Calculated properties

## cubic CdTe, substitutional P impurity at the Te site, defect with full tetrahedral symmetry, q = -1
RPBE at r2SCAN's lattice results
mean bond length d_P–Cd from the defect P to its 4 nearest Cd atoms (64-atom host supercell, 1×1×1 k-mesh): 2.514 Å